Be₂V [No. 194] (using the Be₂Mo cell parameters) was studied in optPBE-vdW, where its density of states within about 0.4 eV of the Fermi energy equals 0.901 states/eV per atom. B₆Hf₂Zr [No. 191] was studied in GGA-PBEsol, where its E_form equals -1.1 eV per atom. Within r²SCAN, Ca₆S₅Se [No. 12] (at 8 gigapascals) is found to have a d_max from Se to its first coordination shell of 2.812 Å and a ΔV/V_0 of -10.18 %. CuMgSc [No. 189] was studied in r2SCAN+rVV10 (remark: doubtful: it includes the strain energy of another functional's geometry), where its E_form equals -0.2 eV per atom. Cd4Sn2SeTe5 [P3m1] was studied in HSE06, where its theoretical E_gap equals 0.0 eV. Within HSEsol, AuGe₄Ni₄PdRh₂ [No. 107] is found to have a theoretical E_gap of 0.0 eV. Within r²SCAN, YWN3 [R3c] (-2% uniaxial strain along [11-20]) is found to have a softest optical mode frequency at q = 0 (negative if unstable) of 106.4 cm⁻¹, a mean clamped-ion dielectric constant of 10.79 and a directionally averaged long-wavelength refractive index of 3.284. Mg6NbV2Pb3 [C2/m] (on the lattice of Mg6Ti2NbPb3) was studied in HSE06, where its magnetization M equals 0.3 μB per atom. Ba4SiGeO8 [Pmn21] (at 4 GPa) was studied in HSE06, where its softest optical mode frequency at q = 0 (negative if unstable) equals 42.59 cm⁻¹. HfS₂Te₂Zr [No. 164] was studied in r2SCAN+rVV10, where its softest optical mode frequency at q = 0 (negative if unstable) equals 25.42 cm⁻¹. Within r²SCAN, BeZn2Se2Te [P3m1] is found to have a theoretical smallest direct gap of 1.873 eV. Within r²SCAN, Fr₂O₄PdPt [No. 38] is found to have an E_form of -1.0 eV per atom. Within AK13, CaCdC4N4S4 [C2] is found to have a mean clamped-ion dielectric constant of 2.740 and a directionally averaged long-wavelength refractive index of 1.655. Cd₃Se₄Zn [No. 160] (at 4 gigapascals) was studied in PET-OMat-S+D3(BJ) (machine-learned potential) (remark: without LO-TO splitting), where its maximum zone-center phonon frequency (no LO-TO splitting) equals 242 cm⁻¹. InN₂Sc [No. 8] was studied in HSE06, where its volume per atom equals 15 Å^3/atom. Within r²SCAN, Al₂GaN₂P [No. 8] is found to have a conduction-band effective mass of 0.32 m0. Al₃AsInN₂P [No. 8] was studied in r²SCAN, where its average nearest-neighbor distance for indium atoms equals 2.200 Å and its average nearest-neighbor distance for aluminum atoms equals 2.011 Å. Within r2SCAN+D3(BJ), OSe₃Sr₄ [No. 166] (remark: doubtful: differences from other cells or methods may come from unequal k-meshes, smearings or other settings) is found to have a static relative permittivity of 18. GeSi₃ [No. 225] (using the Ga₃Ge cell parameters) was studied in GGA-PBEsol (remark: doubtful: the k-mesh, or the interpolation on it, may be too coarse), where its density of states within about 0.2 eV of the Fermi energy equals 0.468 states/eV per atom and its avg. Fermi velocity v_F equals 13.50 10⁵ m/s. CaSe₂Y [No. 123] was studied in r²SCAN, where its E_form equals -2.2 eV per atom. Within r²SCAN, Al₃As₂InSb₂ [No. 38] is found to have a D_calc of 4.468 g/cm^3, a mean nearest-neighbor separation of 2.563 Å, an a-axis lattice constant of 4.247 Å, a lattice constant b of 8.544 Å, a unit-cell edge length c of 12.07 Å and an Al-site bond length averaged over the 4 nearest neighbours of 2.584 Å. rock-salt hafnium nitride [No. 225] (under +3.6% shear between [001] and [110]) was studied in vdW-DF3-opt2 (remark: without LO-TO splitting), where its maximum zone-center phonon frequency (no LO-TO splitting) equals 496 cm⁻¹. wolframite-type zinc tungstate (+2% uniaxial strain parallel to [010]) was studied in DD-RSH-CAM, where its theoretical smallest direct gap equals 5.769 eV. Within LDA, C₂TiV₂ [No. 71] is found to have a density of states within about 0.2 eV of the Fermi energy of 0.393 states/eV per atom. Within SCAN, Ge₃Pb₄Sn [No. 156] is found to have a density of states within about 0.2 eV of the Fermi energy of 0.266 states/eV per atom. BaMgSe₂ [No. 59] was studied in r2SCAN+SOC, where its direction-averaged hole mass m_h (harmonic mean) equals 0.520 m0. Within r2SCAN+D3(BJ)-ATM, NbSSe [No. 6] is found to have a volume per atom of 21 Å^3/atom. Within GGA-PBEsol, Au₃PdTi₂ [No. 99] (using the Zr₂PdAu₃ cell parameters) is found to have a theoretical E_gap of 0.0 eV. Within G0W0+BSE, SO3 [P21/c] (+2% biaxial strain in the (010) plane) is found to have a binding energy of the lowest Q = 0 exciton of 2.404 eV, a photon energy of the first optically allowed exciton resonance of 7.861 eV and a n(589 nm) with excitonic effects of 1.580. Within GGA-PBEsol, molybdenum diphosphide (MoP₂) [No. 36] (+1% isotropic strain within the (100) plane) is found to have a density of states within about 0.2 eV of the Fermi energy of 0.164 states/eV per atom, a total energy per atom referenced to zero strain of 3.695 meV atom⁻¹ and a direction-averaged in-plane stress σ_ip (positive for tension) of 4.065 GPa. Within rev-vdW-DF2, AuBiTe₂ [No. 166] is found to have a softest optical mode frequency at q = 0 (negative if unstable) of 58.53 cm⁻¹. Within PET-MAD-S 1.6 (machine-learned potential), CaNSnY₂ [No. 123] is found to have an elastic stiffness constant C44 of 63.44 GPa, a Poisson's ratio (Hill) of 0.189, a speed of sound (longitudinal, polycrystalline) of 5.499 km s⁻¹, a v_t (polycrystal) of 3.405 km s⁻¹ and a Θ_D (elastic) of 397.3 K.